First-principles data

Ta₃Mo₂Ir in Cmmm by r²SCAN → permittivity at 633 nm (ε1) 5.9, permittivity at 633 nm (ε2) 39